First-principles data

Task: estimate the PBEsol result for LiScO2 (space group Pnma).
Answer: static relative permittivity 11

Task: estimate the PBE result for high-temperature clinoenstatite (MgSiO₃) (under uniaxial strain of +1% in the [001] direction).
Answer: elastic strain energy 0.555 meV per atom and tension-positive uniaxial stress 1.748 GPa